| Crystal | Case | Functional | Remark | Result |
|---|---|---|---|---|
| α-cristobalite SiO2(101) slab with 4.9 single Si–OH groups per square nanometer of surface | reaction La-O-H* + AlMe3 → La-O-AlMe2* + CH4 (next cycle's ligand exchange; following O-H* + LaCp3 → O-La(C5H5)2* + CpH and then O-La(C5H5)2* + H2O → O-La(C5H5)(OH)* + CpH and then O-La(C5H5)(OH)* + H2O → O-La(OH)2* + CpH; the grafted La is bonded to two O and two OH of the surface), 1.63 nm² cell | rev-vdW-DF2//r2SCAN+rVV10 | r2SCAN+rVV10 missed its lab check on barriers; the starting surface has a lower form | forward barrier from the adsorbed state 1.05 eV; ETS relative to the separated reactants -0.72 eV; Ea,rev (from adsorbed products) 1.19 eV |
| NH2/NH-terminated β-Si3N4(0001) (6.0 NH2/nm², 6.0 NH/nm²) | etch step (*N)2(*NH)SiF + HF(g) + H2O(g) → (*N)2SiF2···*NH2 + H2O(g) (HF adding across the Si-N back bond (to *NH), with H2O as the proton's relay; biaxially strained by -2%), 1.44 nm² cell | HSE06-D3(BJ)//r2SCAN+rVV10 | r2SCAN+rVV10 missed its lab check on barriers; other bonds change too | forward barrier from the adsorbed state 1.42 eV; barrier height relative to the separated reactants 0.13 eV; back-reaction barrier from an intermediate 0.79 eV; overall activation energy (maximum energy rise from any state to any later state, desorption included) 1.60 eV |
| uncovered monoclinic HfO2(-111) | reaction ZrCp(NMe2)3 → Zr(C5H5)(NMe2)2* + NMe2* (dissociative adsorption), 1.31 nm² cell | HSE06-D3(BJ)//r2SCAN+rVV10 | r2SCAN+rVV10 missed its lab check on barriers; a more strongly bound state lies off this path | Ea (relative to the adsorbed state) 0.81 eV; Ea,overall (largest energy increase from any state to a later one) 0.81 eV |
| Ge(111), with one H on each top Ge atom | etch step (*Ge)GeH2F + HF(g) → *GeH + GeH2F2(g) (HF breaking the last Ge-Ge back bond), 1.25 nm² cell | HSE06-D3(BJ)//r2SCAN+rVV10 with a CCSD(T) cluster correction | r2SCAN+rVV10 missed its lab check on barriers | forward barrier from the adsorbed state 2.13 eV; barrier height relative to the separated reactants 1.78 eV; reverse barrier height measured from the adsorbed product state 1.90 eV |